First-principles data

HSE06 predicts that B4-type AlN with 25% of its cation sites occupied by La, columnar dopant ordering along the c axis (stress-free, Al36La12N48 cell, single domain) (remark: not checked against measurements) has a second-order elastic constant C11 of 248 GPa, a second-order elastic constant C12 of 121 GPa, a second-order elastic constant C13 of 80 GPa, a second-order elastic constant C33 of 317 GPa and a second-order elastic constant C44 of 74 GPa.
ωB97M-V//ωB97X-D3(BJ) gives the reaction SiF2ClBr(g) → SiF2Br(g) + Cl(g) (remark: not checked against measurements) a 0 K bond dissociation energy of 4.92 eV.
RPBE on r²SCAN geometries gives Ti migration by the vacancy mechanism in Ta2N (space group P-31m) (on Ta's site, paired with a vacancy of Ta) (remark: the same calculation in r2SCAN missed its lab check) an extrinsic diffusion activation energy (fixed vacancy concentration) of 3.38 eV.
r²SCAN predicts that (Ge_Ga + H) near the a-SiO2/a-InGaZnO4 interface (model 2) (4.1 Å into the amorphous InGaZnO4 from interface 1) (remark: one site in one model; not checked against measurements) has a binding energy (positive if bound) relative to interstitial H 5.0 Å into the amorphous InGaZnO4, Fermi level at the VBM of amorphous InGaZnO4 of -0.15 eV, a binding energy (positive if bound) relative to interstitial H 5.0 Å into the amorphous InGaZnO4, Fermi level at mid-gap of amorphous InGaZnO4 of -0.15 eV and a binding energy of H relative to interstitial H at 5.0 Å into the amorphous InGaZnO4, positive for bound, EF at the a-InGaZnO4 CBM of -0.15 eV.
r²SCAN+rVV10 gives a C atom (bonded to 3 H and Ga) of intact adsorbed GaMe on hydroxylated α-Al2O3(0001) surface with 15.3 bridging OH groups per nm² (coverage 0.73 per nm²) a shortest C-H bond distance of 1.09 Å, a longest C–H bond of 1.10 Å, a bond distance R(C–Ga) of 2.04 Å and a perpendicular height above the outermost heavy atom of the adsorbate-free substrate of 2.8 Å.
binary-encounter-Bethe (BEB) theory on Hartree-Fock orbitals with an ωB97M-V threshold predicts that gaseous AsClBr (name: bromochloroarsenic) (remark: not checked against measurements) has a σ_ion (total, electron impact, 70 eV) of 10.7 Å², a σ_ion (total, electron impact, 100 eV) of 10.0 Å², a σ_ion (total, electron impact, 200 eV) of 7.49 Å², a σ_ion (total, electron impact, 500 eV) of 4.19 Å² and a σ_ion (total, electron impact, 1000 eV) of 2.49 Å².
rev-vdW-DF2 predicts that the surface species SiOCH(CH2N(CH3)2)(CH3) on Si-terminated NiSi2(111) has a net QTAIM charge on the adsorbate of -0.40 e, a ΔWF on adsorption, 1.15 nm² per adsorbate of -1.40 eV and a wavenumber of the stiffest harmonic adsorbate mode of 3032 cm-1.
optB88-vdW//rev-vdW-DF2 predicts that the elementary step TaBr5* + SiCl3* → TaBr4* + SiBrCl3* on Si-terminated TaSi2(10-12) (remark: the same calculation in rev-vdW-DF2 missed its lab check; the surface itself rearranges; the barrier may be far too high, as the path may not begin at the reactant's lowest pose; only an estimate, as no saddle converged) has an E_act vs. separately adsorbed reactants of 0.95 eV.
HSE06 predicts that migration of the boron interstitial in tetragonal HfSiO4 (space group I4_1/amd) (path: the lowest for long-range travel along one line, charge +3) (remark: not checked against measurements) has an activation barrier for hopping of 0.59 eV, a ΔVm (> 0 if the migration barrier rises under compression) of 1.8 Å3, a ∂Em/∂ε_biax in the (001) plane, tensile strain positive of -59 meV/%, a min. dE_m/dε over orientations (uniaxial stress ∥ [100], tensile ε > 0) of -40 meV/% and a highest change in migration barrier per unit tensile strain over all orientations, uniaxial stress along [100] of -16 meV/%.
r²SCAN+rVV10//rev-vdW-DF2 gives the reaction Cu(C2H4)* → Cu* + C2H4* on Al-terminated θ-CuAl2(001) (remark: this method puts whole depositions too far uphill; the surface itself rearranges) a ΔE_rxn (species adsorbed separately) of -0.36 eV.
r²SCAN + T-matrix and Boltzmann transport predicts that the Cl_P defect in InP (charge +2, no free-carrier scattering, 1e20 defects/cm³) (remark: this method missed its lab check on dopants that give free carriers; the defect's scattering is probably a little low) has a κL reduction at 300 K of 68 % and an excess thermal resistivity at 300 K of 34 m K/kW.
r²SCAN on HSE06 geometries gives a vacancy of O in Si2N2O (space group Cmc21) (charge +1, spin 1/2, about Cs symmetry, nucleus: N with 3 Si at 1.69 to 1.75 Å, 1.69 Å from the atom with the most spin, mean of 2 alike, the lower in isotropic coupling's size of 2 such) (remark: this charge is never the stable one; in a test radical the isotropic part was over 25% off the all-electron value) a ¹⁴N isotropic hyperfine coupling constant of 14.4 MHz and a nitrogen-14 anisotropic hyperfine parameter (A∥ − a)/2 of 2.97 MHz.
r²SCAN+rVV10//rev-vdW-DF2 predicts that the elementary step TiCl2* + H* → TiCl* + HCl* on TiSi(210) with Si termination (b < c < a setting) (remark: the same calculation in rev-vdW-DF2 missed its lab check; a stray imaginary mode, so a lower structure may lie near; no saddle was found on the path) has a peak energy of the proposed reaction pathway with respect to the separately adsorbed reactants of 2.53 eV.
PBE0-D3(BJ)//ωB97X-D3(BJ) gives the gas-phase dissociation AlH(OtBu) → Al(OtBu) + H (remark: not checked against measurements) a 0 K bond dissociation energy of 1.47 eV.
DD-r²SCAN gives a vacancy of O in HfO2 (space group Pca21) (in its lowest form at each charge) (remark: not checked against measurements) a minimum principal component of the elastic dipole tensor, charge state +2, Fermi level at the valence band maximum (positive for expansion) of -6.0 eV, a P2 (principal elastic dipole components ordered P1 ≤ P2 ≤ P3, positive = expansive), q = +2, EF = E_VBM of 0.5 eV and a P_max(q = +2, EF = E_VBM), largest eigenvalue of the elastic dipole tensor (positive = expansion) of 8.1 eV.
r²SCAN predicts that an O atom (bonded to 2 Ga and 1 Zn; 2.96 Å from the defect) (the lower in coupling of 2 such) at an O vacancy holding one H (charge +1; as H on metal; the missing O was bonded to 1 Ga and 3 Zn; nearest metals Zn at 1.7 Å, Zn at 1.8 Å, Zn at 2.6 Å, Ga at 3.2 Å and Ga at 3.2 Å) in amorphous Ga-Zn-O with Ga:Zn = 1:1 (remark: such values missed their lab check; a learned potential made the glass; includes a lasting rearrangement of the glass; the sign means little, as η is near 1) has a ¹⁷O quadrupole coupling C_Q (eQV_zz/h) of -5.19 MHz and an EFG asymmetry parameter η of 0.99.
r²SCAN with HSE06 band edges predicts that interstitial Al in BN (space group F-43m) (remark: a lower state may be missing; the guest may have taken a host atom's site) has a zero-phonon energy for hole capture at a centre of charge 0 of 3.60 eV, a dFC (hole capture, initial charge state 0) of 1.19 eV, an average vibrational quantum for hole capture by a center of charge 0 of 109 meV, a lower bound on the HR factor for hole capture at charge 0 of 10.9, a classical barrier height Eb for nonradiative h⁺ capture at q = 0 of 1.22 eV and an emission linewidth at 300 K for hole capture by the 0 charge state of 0.86 eV.
r²SCAN with semicore states predicts that an In atom (bonded to 5 O at 1.99 to 2.34 Å) in a-In2O3 (defect-free, quenched sample 3) (remark: such values missed their lab check, which had only other elements; a learned potential made the glass) has an indium-115 quadrupolar coupling C_Q of -342 MHz.
rev-vdW-DF2//r²SCAN+rVV10 predicts that AlMe3 adsorbed on α-quartz SiO2(0001) with 9.7 F per nm² (coverage 0.70 per nm², intact) (remark: not checked against measurements; at best metastable, as a reacted form is lower in r2SCAN+rVV10) has an energy of adsorption from one-half of an isolated hexamethyldialuminum molecule of 0.08 eV.
transition-state theory on optB88-vdW//r²SCAN+rVV10 predicts that RuO4 adsorbed on a full inhibitor layer of butylamine (bound by BuNH2 → C4H10N* + ½ H2; 2.5 per nm²), less one molecule per cell, on clean (0001) facet of Ru (1.57 nm² cell) (remark: not checked against measurements; a better pose may have been missed; the adsorbed precursor has a lower state, perhaps behind a barrier; with estimated vibrations) has an Arrhenius activation energy of molecular desorption at 250 °C of 4.34 eV, a 150 °C rate constant for desorption as the intact molecule, as log10(k/s⁻¹) of -34.0, a 250 °C rate constant for desorption as the intact molecule, as log10(k/s⁻¹) of -24.1 and a 350 °C rate constant for desorption as the intact molecule, as log10(k/s⁻¹) of -17.4.
LAK on r²SCAN geometries predicts that an O atom (neighbours Zn at 1.83 Å (which has 3 O), Ga at 1.85 Å (4 O), In at 2.30 Å (5 O); 2.68 Å from the defect) at an O vacancy (charge +1; the missing O was bonded to 2 In and 2 Zn; nearest metals In at 1.9 Å, In at 2.3 Å, Zn at 2.3 Å, Zn at 2.4 Å and Zn at 3.4 Å) in amorphous In-Ga-Zn oxide (In:Ga:Zn = 1:3:2) (remark: a learned potential made the glass; this form is never the stable one in HSE06) has a site-projected s spin magnetisation (PAW sphere) of 0.013 electrons and a p component of the local spin magnetization in the PAW sphere of 0.037 electrons.
PBE0-D3(BJ) predicts that gaseous Cu(dmap)2 (dmap: 1-dimethylamino-2-propoxo) has a dipole moment of 0.18 D, an energy of the highest-lying occupied molecular orbital of -5.54 eV, a calculated E_gap (HOMO-LUMO) of 4.61 eV, a ZPVE of 907.8 kJ/mol, a standard entropy S° at 298 K of 567 J/(mol K) and a harmonic ν̃ of the most intense IR band of 3009 cm-1.
a collision-limit estimate on ωB97M-V//PBE0-D3(BJ) predicts that the gas-phase reaction Zr(NMe2)(OMe)3 → Zr(OMe)3 + NMe2 (remark: not checked against measurements) has a log10 of an upper bound on the high-pressure rate constant in s⁻¹ at 200 °C of -19.0, a log10 of an upper bound on the high-pressure rate constant in s⁻¹ at 300 °C of -12.3 and a log10 of an upper bound on the high-pressure rate constant in s⁻¹ at 400 °C of -7.5.
ωB97M-V//ωB97X-D3(BJ) predicts that the gas-phase fragmentation of the loose ion–neutral complex CF3CH2OCF2CHF2⁻ to F⁻ + CHF2CFOCH2CF3 (parent molecule: 1,1,2,2-tetrafluoroethyl 2,2,2-trifluoroethyl ether) (remark: not checked against measurements) has a dissociation energy D_0 of 2.74 eV.
ωB97M-V/C-PCM//B3LYP-D4 predicts that the cleavage of the Si-O bond in the hydrogen silsesquioxane model cluster SiH2(OSiH3)-OSiH3 by aqueous H3PO4 (3 further explicit waters, etchant at 1 mol/L, an alternative to the lowest path found, associative path) (remark: this method missed its lab check) has an effective activation Gibbs energy at 25 °C (maximum rise above the lowest preceding minimum, reactants included) of 82.9 kJ/mol.
HSE06 (partly with r²SCAN force constants) + T-matrix and Boltzmann transport predicts that As on N's site in wurtzite GaN (space group P63mc) (charge +1, 1 unpaired electron, no free-carrier scattering, 1e20 defects/cm³, averaged over directions) (remark: the same calculation in r2SCAN missed its lab check on dopants that give free carriers; the defect's scattering is probably a little low; leaves out scattering by the defect's spin or reorientation; rough, as its electronic state depends on the k-points) has a κL reduction at 300 K of 67 % and an excess thermal resistivity at 300 K of 8.7 m K/kW.
rev-vdW-DF2//r²SCAN+rVV10 predicts that the etch step (*Si)Ge(OH)3 + H2O(g) → *SiH + Ge(OH)4(g) (H2O breaking the last Ge-Si back bond; once the site has reacted with 2 H2O) on H-terminated Si0.5Ge0.5(100)-(2×1) with one H per dimer atom (at the Ge that starts bonded to O at 1.78, O at 1.79, O at 1.80 and Si at 2.39 Å, whose 2.39 Å bond breaks, 1.22 nm² cell) (remark: not checked against measurements; may include the relief of strain in an etched pit; one random arrangement of the alloy) has an E_rxn (non-interacting products minus non-interacting reactants) of 0.23 eV, a reaction energy from separated reactants to adsorbed products of -0.18 eV and a desorption energy of the gas-phase product of 0.41 eV.
HSE06-D3(BJ) on r²SCAN+rVV10 geometries predicts that one H2 molecule on free-standing monolayer 1H-MoS2 with two S vacancies, one in each face and as close as they can be (dissociated and chemisorbed) (remark: one such state, which may not be the lowest) has a calculated HOMO–LUMO gap at the Γ point in a periodic sheet of 79 atoms of 1.15 eV.
BEEF-vdW on rescaled rev-vdW-DF2 geometries gives Si in place of one Rh atom 3.3 Å below the Si-terminated MnP-type RhSi(011) surface (axes b < a < c) (remark: the same calculation in rev-vdW-DF2 missed its lab check on pure metals; a whole plane shifted sideways, so it may depend on the slab's size) a Si-for-Rh substitution energy vs. solid silicon and rhodium of 2.49 eV.
PBEsol gives interstitial C at the NiAl(110)/Si-terminated 3C-SiC(111) interface (one solute atom per 1.16 nm², matched at 10:14 surface cells, rotated by 10.9°, SiC strained by 1.4% and -0.6%) (remark: not checked against measurements; an idealized interface, with no sites tried inside the SiC) an energy of the solute at its most stable segregation site minus that at an interstitial site in bulk NiAl of -2.04 eV.
B2GP-PLYP-D3(BJ)//ωB97X-D3(BJ) predicts that the gas-phase dissociative electron attachment e⁻ + Nb(OEt)4 → Nb(OEt)3⁻ + OEt (remark: not checked against measurements; spin-contaminated; a structure keeps a stray imaginary mode) has a thermodynamic threshold energy at 0 K of 4.03 eV.
r²SCAN-D4//ωB97X-D3(BJ) predicts that the H⁻ + CF3CF2CH2⁺ (rearranged) ion-pair channel of gas-phase CF3CF2CH3 under electron impact (parent molecule: 1,1,1,2,2-pentafluoropropane) (remark: not checked against measurements) has a thermodynamic threshold energy at 0 K of 11.72 eV.